{"compound": "orthorhombic Bi₂TeO₅(100) deposited on cubic Ge(100)", "method": "r²SCAN+rVV10", "shortest distance across the interface [Å]": 1.93, "potential step due to the interface dipole [eV]": -1.59}
{"compound": "cubic PtSn₂(110) deposited on monoclinic B₄C(010)", "method": "r²SCAN+rVV10", "shortest distance across the interface [Å]": 2.14, "potential step due to the interface dipole [eV]": 0.0754}
{"compound": "Fm-3m Ag(100) on I4/mmm Ca4Bi2O(001)", "method": "r²SCAN+rVV10", "shortest distance across the interface [Å]": 2.84, "potential step due to the interface dipole [eV]": 1.17}
{"compound": "cubic Cu(110) deposited on orthorhombic Cu₃AsS₄(010)", "method": "r²SCAN+rVV10", "shortest distance across the interface [Å]": 2.20, "potential step due to the interface dipole [eV]": -0.539}
{"compound": "P63/mmc Ru(10-11) on Fm-3m SrO(100)", "method": "r²SCAN+rVV10", "shortest distance across the interface [Å]": 2.07, "potential step due to the interface dipole [eV]": 2.76}
{"compound": "Fd-3m MgRh2O4(100) on F-43m InP(100), fit 2", "method": "r²SCAN+rVV10", "shortest distance across the interface [Å]": 1.65, "potential step due to the interface dipole [eV]": -0.0730}
{"compound": "cubic Au(110) deposited on tetragonal CdAs₂(110)", "method": "r²SCAN+rVV10", "shortest distance across the interface [Å]": 2.45, "potential step due to the interface dipole [eV]": 1.15}
{"compound": "rhombohedral SrSn₂As₂(0001) deposited on orthorhombic ZrO₂(100)", "method": "r²SCAN+rVV10", "shortest distance across the interface [Å]": 2.98, "potential step due to the interface dipole [eV]": -0.577}
{"compound": "trigonal PtSe₂(0001) deposited on cubic GaN(110), lattice match 2", "method": "r²SCAN+rVV10", "shortest distance across the interface [Å]": 2.74, "potential step due to the interface dipole [eV]": -0.307}
{"compound": "cubic LaBi(100) deposited on rhombohedral AlF₃(101̄4)", "method": "r²SCAN+rVV10", "shortest distance across the interface [Å]": 2.39, "potential step due to the interface dipole [eV]": -1.80}
{"compound": "orthorhombic ZnGeN₂(100) deposited on 6H SiC(0001)B", "method": "r²SCAN+rVV10", "shortest distance across the interface [Å]": 1.56}
{"compound": "cubic Ag(111) deposited on tetragonal BaS₃(001), lattice match 3", "method": "r²SCAN+rVV10", "shortest distance across the interface [Å]": 2.53, "potential step due to the interface dipole [eV]": -0.203}
{"compound": "tetragonal Sn(100) deposited on tetragonal Ca₄Sb₂O(001)", "method": "r²SCAN+rVV10", "shortest distance across the interface [Å]": 3.11, "potential step due to the interface dipole [eV]": 0.707}
{"compound": "Cmcm V2B3(111) on P21/c ZrO2(110)", "method": "r²SCAN+rVV10", "shortest distance across the interface [Å]": 1.47, "potential step due to the interface dipole [eV]": 1.45}
{"compound": "orthorhombic SrGd₂O₄(001) deposited on cubic Si(111)", "method": "r²SCAN+rVV10", "shortest distance across the interface [Å]": 1.73}
{"compound": "tetragonal CoSn₂(100) deposited on hexagonal AlN(0001)A", "method": "r²SCAN+rVV10", "shortest distance across the interface [Å]": 2.15, "potential step due to the interface dipole [eV]": 1.77}